First-principles data

r2SCAN meta-GGA predicts that a Zn atom (bonded to 4 O; 3.92 Å from the defect) at an O vacancy (charge 0; the missing O was bonded to 1 Ga and 3 Zn; nearest metals Zn at 1.4 Å, Zn at 1.8 Å, Zn at 1.9 Å, Ga at 3.0 Å and Zn at 3.4 Å) in amorphous oxide of Ga and Zn in the atomic ratio 1:5 (remark: not checked against measurements; a learned potential made the glass; includes a lasting rearrangement of the glass; with the core hole its sign may differ) has a Zn 1s BE shift (initial state only) vs. mean Zn BE of the defect-free film of -0.20 eV and an initial-state ΔBE(Zn 1s) vs. the same atom without the defect of -0.16 eV.

TASK on r²SCAN geometries gives Sn-doped AlSb (F-43m, 2.7×10²⁰ cm⁻³, 1.56% of Al sites substituted) (non-SOC calculation, ordered array of charge-neutral dopants, undoped r2SCAN+rVV10 cell parameters) (remark: not checked against measurements) a doping-induced shift of the lowest level of the split conduction band edge (minority spin) of -0.267 eV, a minority-spin spectral weight of the lowest CBM sublevel of 11 %, a shift of the second-lowest minority-spin CBM-derived level upon doping of 0.014 eV and a spectral weight of the second-lowest minority-spin level derived from the conduction-band edge of 87 %.

DD-r²SCAN gives Ge on Zn's site in zinc-blende ZnSe [F-43m] (in its lowest form at each charge) (remark: not checked against measurements) a relaxation volume in charge state 0 of 15.7 Å3, a strain derivative of the formation energy in charge state 0 under tensile biaxial strain in the (001) plane of -54 meV/% and a ∂E_form/∂ε for [110] uniaxial loading with free lateral relaxation, tensile strain positive, charge 0 of -27 meV/%.

r2SCAN meta-GGA gives Zn diffusion along the coincidence interface of Cu(001) with TiN(001) (matched at 13:9 surface cells, rotated by 33.7°, TiN strained by 1.5% and 1.5%) (remark: this method missed its lab check; an idealized interface) a segregation energy from the energetically most favorable site in bulk copper (negative if exothermic) of -0.13 eV.

RPBE predicts that BAs [F-43m] (in shear on (001) along [100], other stresses relaxed) has a Cauchy shear stress at 21% shear strain of 25.4 GPa, a Cauchy shear stress at 24.5% shear strain of 28.1 GPa, a Cauchy shear stress at 28% shear strain of 30.5 GPa, a Cauchy shear stress at 31.5% shear strain of 32.4 GPa, a Cauchy shear stress at 35% shear strain of 33.3 GPa and a Cauchy shear stress at 38.5% shear strain of 33.1 GPa.

r2SCAN meta-GGA gives an O atom (of a hydroxyl; neighbours Zn at 2.01 Å (which has 4 O), In at 2.16 Å (5 O); H at 0.966 Å; 0.97 Å from the defect) at interstitial H (charge -1; as a hydroxyl; nearest metals Zn at 2.7 Å, In at 2.7 Å, In at 3.1 Å, Zn at 3.2 Å and Ga at 3.3 Å) in amorphous In-Ga-Zn-O (In:Ga:Zn = 1:4:1) (remark: such values missed their lab check; a learned potential made the glass; metals trap two of the electrons, and in HSE06 such forms are almost never as stable as charge +1) a ¹⁷O quadrupole coupling C_Q (eQV_zz/h) of -6.77 MHz and a η_Q of 0.57.

PBEsol on r²SCAN geometries predicts that Li(Si) in RuSi (ruthenium monosilicide) [Pm3̄m] (rich limits from the elemental reference phases or the onset of spontaneous vacancy formation, neglecting secondary compound phases) (remark: not checked against measurements; may not be converged with the cell's size) has a solution energy of Li under Ru-rich conditions, relative to bulk Li of -1.34 eV and a solution energy of Li under Si-rich conditions, relative to bulk Li of -0.42 eV.

rev-vdW-DF2 gives the band of the Al-O stretch of OH bonded to two Al (the higher in wavenumber of 2 such; 3 modes per cell) at the reacting site after the step O-H* + Hf(MeCp)2Me(OMe) → O-Hf(MeCp)2(OMe)* + CH4 on hydroxylated α-Al2O3(0001), with 15.3 bridging OH per nm² (1.4 nm² cell) (remark: not checked against measurements; the product may have lower forms) an IR intensity per cell with the field normal to the surface of 130 km/mol.

r²SCAN+rVV10 gives the band of the skeletal bend at CH bonded to two C and Ru (mixed with the antisymmetric Ru-C stretch of CH bonded to two C and Ru; the lower in wavenumber of 2 such; 2 modes per cell) at the reacting site after the step RuCp2 → Ru(C5H5)* + C5H5* on clean Al(111) (1.1 nm² surface cell) (remark: the product may have lower forms) a relative contribution of the named vibration to the band of 76 %.

ωB97M-V/SMD//B3LYP-D4 predicts that the aqueous cleavage of the Si-O bond of Si(OH)2-O in the ring Si(OH)2O(SiH2O)4 (a cluster model of SiO2) by H3PO4 with H3O⁺ (3 further explicit waters, etchant at 1 mol/L, its parts already together, associative path) (remark: this method missed its lab check) has a gas-phase electronic contribution to the activation free energy at 25 °C of -5.8 kJ/mol, a continuum solvation contribution to ΔG‡ at 25 °C of -13.0 kJ/mol, a zero-point vibrational energy (ZPVE) contribution to the Gibbs energy of activation at 25 °C of 17.9 kJ/mol, a thermal enthalpy term in the activation free energy at 25 °C of -4.2 kJ/mol and a −TΔS‡ at 25 °C of 70.1 kJ/mol.

LAK on r²SCAN geometries gives a Ga atom (bonded to 4 O at 1.79 to 1.88 Å) in amorphous In-Ga-Zn-O (In:Ga:Zn = 2:1:3) (pristine structure from quench run 3) (remark: such values missed their lab check; a learned potential made the glass) a ⁷¹Ga NMR quadrupolar coupling parameter C_Q of -13.0 MHz.

r²SCAN with half a core hole predicts that an O atom (neighbours Zn at 1.97 Å (which has 4 O), Zn at 2.03 Å (5 O), In at 2.21 Å (6 O), In at 2.22 Å (6 O); 3.74 Å from the defect) at an O vacancy (charge +2; the missing O was bonded to 3 In; nearest metals In at 2.1 Å, In at 2.3 Å, In at 2.9 Å, Zn at 2.9 Å and Zn at 3.1 Å) in amorphous oxide of In and Zn in the atomic ratio 1:5 (remark: such values missed their lab check; a learned potential made the glass; includes a lasting rearrangement of the glass) has an O K-edge absorption onset shift relative to the same atom without the defect of 0.01 eV and an O K-edge XAS centroid shift vs. the same atom in the defect-free structure of 0.15 eV.

r²SCAN ΔSCF on r²SCAN+rVV10 geometries gives a Mo atom (in F4HMoO; bonded to 4 F and O, and to 2 O of the surface) of the adsorbed product of the step O-MoF5* + H2O → O-MoF4(OH)* + HF (earlier: MoF6 binds at O-H and loses F as HF) on a-InGaZnO₄ functionalized with OH at 6.9 groups/nm² (θ = 0.86 nm⁻²) (remark: its lab check passed, but had no case like this; one small patch, and a learned potential made the glass; the surface is metastable, as it has a lower form; its calibration, in a metal, may not carry over; the product may have lower forms; less sure, as electrons probably drifted into a level that the hole pulls down; functionals disagree widely; less sure for a transition metal in a compound) a Mo 3d5/2 core ionization energy (relative to the vacuum level of the surface with no adsorbate, calibrated using one experimental peak) of 238.91 eV.

HSE06 on r²SCAN geometries predicts that an O atom (bonded to 3 In and 1 Zn; 3.03 Å from the defect) at an O vacancy holding one H (charge +1; as H on metal; the missing O was bonded to 3 In and 1 Zn; nearest metals In at 2.3 Å, In at 2.4 Å, In at 2.4 Å, Zn at 2.7 Å and In at 2.9 Å) in amorphous In-Zn oxide (In:Zn = 2:1) (remark: such values missed their lab check; a learned potential made the glass; the structure isn't a minimum in HSE06; includes a lasting rearrangement of the glass) has a ¹⁷O quadrupole coupling C_Q (eQV_zz/h) of 1.65 MHz.

B3LYP-D4/C-PCM predicts that the intermediate in the aqueous oxidation of the Si-Si bond of Si(OH)3-SiH2F (a cluster model of silicon) by peracetic acid (3 further explicit waters, etchant at 1 mol/L, multistep oxidation; at this point: with the bond whole) has a distance between the central Si and the leaving Si of 2.349 Å.

r²SCAN on r²SCAN+rVV10 geometries predicts that one NH3 molecule in non-crystalline GeSe₂ (remark: not checked against measurements; a learned potential made the glass; in some cells a lower path may be missing, or the top is approximate, as no saddle converged, or one of the path's saddles is unconfirmed, so the barrier may be too low) has an activation energy for permeation, from the gas phase to the top of the easiest path through the glass (median of 5 cells) of 0.47 eV.

HSE06 hybrid DFT gives Tc(Ti) in rutile titanium(IV) oxide (q = +2, S = 1/2, approximately C2 symmetry) a N↑ − N↓ summed over all O atoms of 0.15 electrons, a N↑ − N↓ summed over all Tc atoms of 0.80 electrons and a N↑ − N↓ summed over all Ti atoms of 0.05 electrons.

HSE06 on r²SCAN geometries gives an O atom (bonded to 2 Ga and 2 Zn; 3.39 Å from the defect) at interstitial H (charge +1; as a hydroxyl; nearest metals Ga at 2.4 Å, Zn at 2.4 Å, Ga at 2.7 Å, Ga at 2.7 Å and Zn at 2.9 Å) in amorphous oxide of Ga and Zn in the atomic ratio 1:1 (remark: such values missed their lab check; a learned potential made the glass; includes a lasting rearrangement of the glass) a ¹⁷O quadrupole coupling C_Q (eQV_zz/h) of 2.89 MHz.

r²SCAN+rVV10 gives the reaction Hf-O + NH3 → Hf-NH2 + H-O of one molecule with one Hf-O bond in non-crystalline HfAl₂O₅ (at one 2.07 Å bond picked as typical, with the attacked Hf bonded to 7 O, and the leaving O to 1 Al and 2 Hf at angles of 109° and 114° to the bond, before the molecule comes) (remark: a learned potential made the glass) a Bader charge on the attacked Hf atom of 2.65 e and a Bader charge q(O) of the leaving atom of -1.41 e.

r²SCAN+rVV10 gives bare buckled-dimer Si(100), p(2×2) cell, following iodine adsorption to 8.5 × 10¹⁴ cm⁻² (1.18 nm² supercell) (remark: a rebuilt layer, which a real surface needn't reach; this method missed its lab check on level shifts) a valence band edge of the top half of the slab, referenced to the vacuum level of -5.53 eV and a conduction band minimum of the slab's upper half relative to vacuum of -4.74 eV.

PBEsol ΔSCF on r²SCAN+rVV10 geometries predicts that a Ta atom (in Cl3Ta; bonded to 3 Cl, and to 3 O of the surface) of the adsorbed product of the step O-H* + O-TaCl4* → (O)2TaCl3* + HCl (earlier: TaCl5 binds at O-H and loses Cl as HCl) on a-Ta₂O₅ functionalized with OH at 4.7 groups/nm² (θ = 0.79 nm⁻²) (remark: its lab check passed, but had no case like this; one small patch, and a learned potential made the glass; the surface is metastable, as it has a lower form; its calibration, in a metal, may not carry over; the product may have lower forms; less sure for a transition metal in a compound) has a Ta 4f7/2 core ionization energy (relative to the vacuum level of the surface with no adsorbate, calibrated using one experimental peak) of 30.07 eV.

DD-RSH-CAM gives Sb(In) in AlInP₂ [P4̄m2] a zero-phonon line for electron capture in charge state +2 of 1.28 eV, a lattice relaxation energy for electron capture by the +2 charge state of 0.29 eV, an average phonon energy for electron capture in charge state +2 of 37 meV, a lower-bound Huang-Rhys factor for capture of an electron by the defect with charge +2 of 7.7, a classical electron capture barrier ΔE_b (initial charge +2) of 0.86 eV and a vertical emission energy for radiative electron capture by the +2 state of 0.99 eV.

r2SCAN meta-GGA gives a Hf(La)-Al(La) pair in A-type lanthanum sesquioxide (q = +1) (remark: such values missed their lab check) an initial-state O 1s core-level shift ΔE_B with respect to the perfect crystal for the atom at 0.9 Å from the defect centre of 0.41 eV, an initial-state O 1s core-level shift ΔE_B with respect to the perfect crystal for the atom at 2.2 Å from the defect centre of -0.11 eV, an O 1s binding-energy shift from the defect-free crystal in the initial-state approximation (average of 2 atoms 2.6 Å from the defect center) of 0.31 eV, an O 1s binding-energy shift from the defect-free crystal in the initial-state approximation (average of 2 atoms 2.9 Å from the defect center) of 0.23 eV, an O 1s binding-energy shift from the defect-free crystal in the initial-state approximation (average of 2 atoms 3.0 Å from the defect center) of 0.38 eV and an initial-state O 1s core-level shift ΔE_B with respect to the perfect crystal for the atom at 3.8 Å from the defect centre of 0.49 eV.

r²SCAN with semicore states predicts that an O atom (bonded to 2 In and 2 Ga at 1.86 to 2.33 Å) in amorphous In-Ga-Zn-O (In:Ga:Zn = 3:1:1) (pristine structure from quench run 5) (remark: such values missed their lab check; a learned potential made the glass) has a ¹⁷O quadrupole coupling C_Q (eQV_zz/h) of -3.02 MHz.

HSE06 on r²SCAN+rVV10 geometries predicts that tetragonal HfO₂ in P42/nmc with Y at 6.25% and Gd at 6.25% of the cation sites and O vacancies at 3.12% of the O sites for charge neutrality (zero pressure, one Hf₂₈Y₂Gd₂O₆₂ SQS) (remark: the same calculation in r2SCAN+rVV10 missed its lab check; the tetragonal cell is distorted, and is tetragonal only on average) has an energy relative to the polar orthorhombic Pca2_1 phase of -13.5 meV per formula unit.

ωB97M-V/SMD//B3LYP-D4 with no outer waters predicts that the [WO(C₂O₄)₃]²⁻ dianion in the aqueous phase (pentagonal bipyramidal, singlet, ligand bound by 6 carboxyl O; ligand, in any protonation state: oxalate) has a HOMO energy of -10.289 eV, a lowest unoccupied molecular orbital (LUMO) energy (state may be diffuse) of -0.609 eV, a continuum solvation free energy ΔG_solv of -613.3 kJ/mol and a dipole moment about the center of mass of 6.16 D.

r2SCAN meta-GGA gives a Hᵢ-F(O) pair in α-quartz silicon(IV) oxide (spin magnetic moments of 1 and 0 μB in charge states +1 and 0, respectively) (remark: one charge is never the lowest (negative U); this method missed its lab check) a donor level (0/+) above E_v of 0.43 eV and a donor ionization energy (0/+) of 6.17 eV.

r²SCAN+rVV10 gives GaMe3 adsorbed on a free monolayer of MoSe2 (molecularly adsorbed at 0.66 per nm²) (remark: not checked against measurements) an adsorption energy, negative when adsorption is favourable of -0.50 eV.

HSE06 hybrid DFT predicts that Fe(C) in C (carbon) [Fd3̄m] (charge -1, spin 1/2, about C3v symmetry, nucleus: C with 4 C at 1.54 to 1.55 Å, 3.04 Å from the atom with the most spin, mean of 3 alike) has a smallest-magnitude principal value of the ¹³C hyperfine tensor of 3.45 MHz, an intermediate-magnitude principal value of the ¹³C hyperfine tensor of 3.79 MHz, a largest-magnitude principal value of the ¹³C hyperfine tensor of 5.90 MHz and a core polarisation term of the ¹³C isotropic HFCC of 0.06 MHz.

PBE0-D3(BJ)/SMD//B3LYP-D4 gives the aqueous cleavage of the Sn-O bond of Sn(OH)3-OSn(OH)3 (a cluster model of SnO2) by HF2⁻ (2 further explicit waters, etchant at 1 mol/L, a path on which the metal first binds the new group) (remark: this method missed its lab check; the change with temperature is unreliable; the metal has fewer neighbors than in many solids, so may react far more easily than its film; the metal may hold too few waters; ωB97M-V's barriers on metals are below measured ones; forms with a further bridge, which can be much lower, were left out) a log10 of the pseudo-first-order Eyring rate constant per bond in s⁻¹ at 80 °C and 1 mol/L etchant of 5.2.

harmonic transition-state theory on rev-vdW-DF2 predicts that the reaction cyclo[C(CH2CH3)CH2CH2CH2CH2]* → cyclo[C(CH2CH3)CH2CH2CH2CH]* + H* on Ir(100) (remark: this method missed its lab check on barriers) has a log10 of the forward rate constant in s⁻¹ at 200 °C of 11.4, a log10 of the forward rate constant in s⁻¹ at 300 °C of 11.7, a log10 of the forward rate constant in s⁻¹ at 400 °C of 11.9 and a log10 of the reverse rate constant in s⁻¹ at 300 °C, per site at unit coverages of 4.3.

harmonic transition-state theory on RPBE//rev-vdW-DF2 predicts that SiH₃CH₃(ads) → CH₃(ads) + SiH₃(ads) on TaSi₂(101̄2) (Si termination, Si precoverage 11.8 nm⁻²) (supercell area of 1.53 nm²) has a log10 of the reverse rate constant in s⁻¹ at 300 °C, per site at unit coverages of -12.6 and a log10 of the reaction probability per gas-surface collision at 300 °C of -19.1.